Simulation summary

1. LuN2O4Ti2Y [C2]: HSE06 (remark: doubtful: it includes the strain energy of another functional's geometry) formation energy referenced to the I212121 phases of YTiNO2 and LuTiNO2 -0.460 meV/atom